## Hf3ZnO (#63)
r2SCAN+rVV10 results
D(E) averaged from about 0.4 eV below to about 0.4 eV above EF: 0.538 states/eV per atom